| formula | space group | case | method | remark | result |
|---|---|---|---|---|---|
| RuO2 (ruthenium oxide) | P42/mnm | - | r²SCAN | run without spin, though r2SCAN would give the crystal moments | bulk modulus (uniform strain with no internal relaxation) 290 GPa |
| amorphous In-Ga-Zn-O (In:Ga:Zn = 10:1:1) | - | In atom (bonded to 5 O and 1 H; to 6 O without the defect; 2.12 Å from the defect) at an O vacancy holding one H (charge +1; as H on metal; the missing O was bonded to 3 In; nearest metals In at 2.1 Å, In at 2.2 Å, In at 2.3 Å, In at 3.5 Å and In at 3.8 Å) | HSE06 on r2SCAN geometries | such values missed their lab check, which had only other elements; a learned potential made the glass | quadrupole coupling C_Q of ¹¹⁵In -91 MHz |
| the gas-phase dissociation WCpH2 → WCpH + H | - | - | r2SCAN-D4//ωB97X-D3(BJ) | not checked against measurements; a ground state's spin is unsure | bond dissociation energy at 0 K 3.00 eV |
| the aqueous equilibrium [SbCl3(OH)]⁻ + Cl⁻ + H⁺ ⇌ [SbCl4(H2O)]⁻ | - | - | r2SCAN-D4/SMD//B3LYP-D4 with no outer waters and a literature proton hydration energy | not checked against measurements, and ωB97M-V/SMD's mean absolute error on binding constants is 8.1 log units | log10 of the equilibrium constant at 25 °C 5.1 |
| the gas-phase ion-pair formation e⁻ + SiF2(SH) → SiF(SH)⁺ + F⁻ + e⁻ | - | - | B2GP-PLYP-D3(BJ)//ωB97X-D3(BJ) | not checked against measurements | thermochemical threshold energy at 0 K 10.57 eV |
| gaseous SnF3(NH2) | - | name: amidotrifluorotin | ωB97X-D3(BJ) | - | Hirshfeld charge on the Sn atom 0.88 e; Hirshfeld charge on each F atom -0.28 e; Hirshfeld charge on the amido ligand -0.06 e |
| C (carbon) | Fd-3m | O_C at the 90° Shockley partial, Burgers vector 1/6⟨112⟩, line along ⟨110⟩, glide plane (111), core structure: glide set, with the double-period reconstruction, one defect per 10.1 Å of line | r²SCAN | this method missed its lab check in Si | binding energy to the dislocation (positive if they attract, charge 0) 3.19 eV; binding energy to the dislocation (positive if they attract, charge +1) 2.37 eV; binding energy to the dislocation (positive if they attract, charge -1) 4.17 eV |
| the reaction SiBr2I* → SiBrI* + Br* on Si-terminated Mo5Si3(110) | - | - | RPBE//rev-vdW-DF2 | the saddle has no imaginary mode on a rigid slab; the top lies below the separated reactants or products | activation barrier from the adsorbed reactant -0.14 eV |
| bare Rh(111) | - | C atom (bonded to 3 H and N; one of 2 alike) of intact adsorbed SiMe3(NMe2), coverage 1.01 per nm² | r2SCAN+rVV10 | - | shortest bond length C-H 1.09 Å; longest bond length C-H 1.10 Å; bond length C-N 1.48 Å; height above the adsorbate-free surface's top heavy atom 2.8 Å |
| low-density a-InGaZnO4 model with ρ = 4.75 g·cm⁻³ | - | O atom (bonded to 1 In, 1 Ga and 1 Zn; 3.00 Å from the defect) at an O vacancy holding two H (charge +2; as one H on metal and a hydroxyl; the missing O was bonded to 1 In and 3 Zn; nearest metals Zn at 1.9 Å, In at 1.9 Å, Zn at 2.0 Å, Zn at 3.1 Å and Zn at 3.2 Å) | r²SCAN | not checked against measurements; a learned potential made the glass; without the cell's charged background, about 0.2 eV higher per unit of positive charge; with the core hole its sign may differ | initial-state O 1s binding-energy shift (relative to its element's mean in the defect-free film) 0.17 eV; initial-state O 1s binding-energy shift (relative to the same atom without the defect) 0.06 eV |
| amorphous In-Ga-Zn-O (In:Ga:Zn = 1:2:1) | - | Ga atom (neighbours O at 1.86, 1.97 and 1.99 Å; nearest metal Zn at 3.16 Å; 1.67 Å from the defect) with the most spin in its sphere at an O vacancy (charge +1; the missing O was bonded to 3 Ga; nearest metals Ga at 1.7 Å, Ga at 2.7 Å, Ga at 3.2 Å, Zn at 3.3 Å and Zn at 3.4 Å) | r²SCAN | not checked against measurements; a learned potential made the glass; this method's Ga and In couplings were 30 to 70% too small in two measured radicals; the isotropic part lacks core polarization; this form is never the stable one in HSE06 | isotropic ⁶⁹Ga hyperfine coupling 3813 MHz; principal ⁶⁹Ga hyperfine value (smallest in size) 3743 MHz; principal ⁶⁹Ga hyperfine value (middle in size) 3745 MHz; principal ⁶⁹Ga hyperfine value (largest in size) 3951 MHz |
| atomic C on the stepped Mo(321) surface | - | 1.8 C atoms per nm², energetically preferred site | r2SCAN+rVV10 on rescaled rev-vdW-DF2 geometries | the same calculation in rev-vdW-DF2 missed its lab check on pure metals | adsorption energy (C taken from gaseous CH4 minus 2 H2, negative if exothermic) 1.13 eV |
| oxygen vacancy in amorphous indium–gallium–zinc oxide (In:Ga:Zn atomic ratio 1:3:2) | - | site-averaged value | DD-PBE0 + transition-state theory with r2SCAN prefactors | a learned potential made the glass; not checked against measurements; in r2SCAN it would probably ionise first at most sites; a larger cell would probably lower r2SCAN's barrier at some sites | log10 of the lowest-barrier hop's rate per second (charge 0, the vacancy moves, at 100 °C) -5.2; log10 of the lowest-barrier hop's rate per second (charge 0, the vacancy moves, at 250 °C) 0.2; log10 of the lowest-barrier hop's rate per second (charge 0, the vacancy moves, at 400 °C) 3.2 |
| P21/c Hf0.5Zr0.5O2 with 12.5% of the cations replaced by Sc, charge-balanced by O vacancies at 3.12% site concentration | - | cell and ions relaxed to zero stress, single Hf14Zr14Sc4O62 SQS cell | r2SCAN+rVV10 | not checked against measurements | mean optical permittivity 4.63 |
| GaN (gallium(III) nitride) | - | nearest-neighbor Fe_Ga–v_Ga pair, charge -3, spin 5/2, about C1 symmetry, nucleus: Ga with 4 N at 1.86 to 1.98 Å, 3.13 Å from the atom with the most spin | PBEsol on HSE06 geometries | the isotropic part lacks core polarization | isotropic ⁶⁹Ga hyperfine coupling a 26.4 MHz; axial ⁶⁹Ga hyperfine coupling b (A∥ = a + 2b) 1.95 MHz |
| the gas-phase dissociative ionization e⁻ + TaH2F2 → TaHF2⁺ + H + 2 e⁻ | - | - | PBE0-D3(BJ)//ωB97X-D3(BJ) | not checked against measurements | thermochemical threshold energy at 0 K 11.09 eV |
| Li single atom + V_S(top) in free-standing 1T-ZrS2 monolayer | - | at the highest point of the minimum-energy path through the sheet | r2SCAN+rVV10 | - | deformation energy of the sheet 0.74 eV |
| Nb (niobium metal) | Im-3m | exchange of a solute V atom with a neighboring Nb vacancy, migration path of 2.86 Å, initial-to-final site vector (0.5, 0.5, 0.5) in crystal coordinates | PBEsol + a wind-force scattering model | the same calculation in r2SCAN missed its lab check; not relaxed in its magnetic state; its sign is often wrong in transition metals | electron-wind coefficient K, the wind's effective charge times the resistivity (negative if pushed along the electron flow) (current along the jump) 87 μΩ cm |
| NiCl on Al/Ni-terminated NiAl(110) with 7.5 preadsorbed Al(CH3) per nm² | - | surface cell area 0.94 nm² | optB88-vdW//rev-vdW-DF2 | the same calculation in rev-vdW-DF2 missed its lab check on clean surfaces; the layer rearranges into a higher form than its reference, and a lower one may exist; an adsorbed state may be short-lived | formation energy (against Ni(s), HCl(g) and H2(g)) -0.44 eV; change in adsorption energy from the clean surface (positive if weaker) 0.15 eV |
| MoCl3⁻ formation by electron attachment to gas-phase MoSCl3 with loss of a neutral sulfur atom | - | - | r2SCAN-D4//ωB97X-D3(BJ) | not checked against measurements | thermochemical threshold energy at 0 K 2.02 eV |
| reaction NiCp2(g) + 6 SiH2Cl2(g) → NiSi2(s) + 2 CpH(g) + 4 SiHCl3(g) + 3 H2(g) | - | - | optB88-vdW//rev-vdW-DF2 | this method missed its lab check, putting depositions too far uphill | electronic reaction energy -2.15 eV; reaction free energy with each gas at 1 bar (200 °C) -2.96 eV; reaction free energy with each gas at 1 bar (300 °C) -3.12 eV; reaction free energy with each gas at 1 bar (400 °C) -3.29 eV |
| amorphous In-Ga-Zn oxide (In:Ga:Zn = 2:1:1) | - | O atom (bonded to 3 In and 1 Zn; 3.38 Å from the defect) at interstitial H (charge -1; as a hydroxyl; nearest metals Zn at 2.5 Å, Ga at 2.8 Å, In at 2.8 Å, In at 3.0 Å and In at 3.0 Å) | HSE06 on r2SCAN geometries | such values missed their lab check; a learned potential made the glass; it may ionize in a larger cell; metals trap two of the electrons, and in HSE06 such forms are almost never as stable as charge +1 | quadrupole coupling C_Q of ¹⁷O -2.62 MHz |
| H* on clean TiN(100) | - | areal density of adsorbates: 0.86 nm⁻² | rev-vdW-DF2 | the same calculation in r2SCAN+rVV10 missed its lab check | adsorption energy (negative if bound) -2.19 eV; adsorption energy (against half a free H2 molecule) 0.24 eV |
| baddeleyite-type hafnium dioxide | - | point defect Co_i, charge +1, spin 1, about Ci symmetry, nucleus: O with 1 Co at 2.04 Å and 3 Hf at 2.11 to 2.15 Å, 2.04 Å from the atom with the most spin, mean of 2 alike | r2SCAN on HSE06 geometries | in a test radical the isotropic part was over 25% off the all-electron value | isotropic ¹⁷O hyperfine coupling a -17.7 MHz; axial ¹⁷O hyperfine coupling b (A∥ = a + 2b) -3.68 MHz |